Simulation summary

When the Si-doped Σ3(110) twist grain boundary in bcc tungsten (solute coverage of one atom per 0.85 nm²) is calculated with r²SCAN (remark: not checked against measurements), the surface segregation energy from a substitutional site in bulk W, solute at its most stable site on either fracture surface (negative if bound) is -1.68 eV.